Simulation summary

According to DFT-HSE06, Ca3ZnSn2 (P4/mmm, #123) (remark: without LO-TO splitting) has a top zone-centre optical mode of 186 cm-1.
According to DFT-HSE06, SrCaLa2Au (P4/mmm, #123) has a lowest optical-branch frequency at the BZ center (negative for an imaginary mode) of 38.77 cm-1.
At the DFT-r2SCAN level, V2WRu (Fm-3m, #225) (at 3 GPa) shows a lowest optical-branch frequency at the BZ center (negative for an imaginary mode) of 208.6 cm-1.
According to DFT-PBEsol, potassium aluminate (P6_3/mmc, #194) has a theoretical smallest direct gap of 4.630 eV.
At the r2SCAN+SOC level, AlLa2Y (I-4m2, #119) (remark: doubtful: the average over energy may be far from the value at the Fermi level itself, and can even change the other way) shows a DOS near E_F (about ±0.2 eV) of 1.301 states/eV per atom.
According to r2SCAN+rVV10, Nb2Co (I4/mcm) (-3% biaxial strain in the (110) plane) has a DOS near E_F (about ±0.2 eV) of 0.850 states/eV per atom, an E_strain of 22.92 meV atom⁻¹ and a mean in-plane stress σ_∥ (positive = tensile) of -8.596 GPa.
According to DFT-r2SCAN, In2Al2PSb3 (R3m, #160) has a cell parameter a of 4.375 Å, a cell length c of 43.14 Å, a calculated density of 4.735 g/cm³, a mean nearest-neighbour distance of 2.621 Å, a distance from aluminum to the closest atom in its first coordination shell of 2.378 Å and a distance from Al to its farthest first-shell neighbor of 2.679 Å.
According to rVV10, Y3B2 (R-3m) (on the lattice of Y3C2) (remark: without LO-TO splitting) has a top zone-centre optical mode of 460 cm-1.
According to r2SCAN+rVV10, Sr2Cr3As2O2 (I-4m2, #119) has a net spin moment of 0.35 μ_B/atom.
At the DFT-PBEsol level, Lu3Cu2AgO6 (C2/m) shows a cell volume per atom of 14.7 A^3/atom.
According to DFT-r2SCAN, WRuCo2 (P4/mmm, #123) has a Debye temperature from elastic wave velocities of 516.8 K.
According to DFT-PBEsol, Cd4S3O (Cm) has an incompressibility of 65 GPa.
According to DFT-PBEsol, gallium niobate (I-4m2, #119) has a formation energy from the elements of -2.34 eV/atom.
At the DFT-HSE06 level, ordered Sr0.5Ca0.5I2 (Cmmm, #65) shows a theoretical bandgap energy of 4.75 eV.
At the DFT-r2SCAN level, Cs2KYNb2O8 (P3m1, #156) (remark: doubtful) shows a m_h* (harmonic average over directions) of 3.369 m₀.
At the PET-MAD-S 1.6+D3(BJ) (machine-learned potential) level, CdZnSi2P4 (I-4, #82) shows a lowest optical-branch frequency at the BZ center (negative for an imaginary mode) of 82.21 cm-1, a κ_l,avg (300 K) of 13.32 W/m-K, a phonon thermal conductivity κ_ph in the plane normal to c at 300 K of 13.95 W/m-K, a c-axis κ_lat at 300 K of 12.05 W/m-K and an isotropic average of the lattice thermal conductivity tensor at 300 K in the absence of isotopic disorder of 13.86 W/m-K.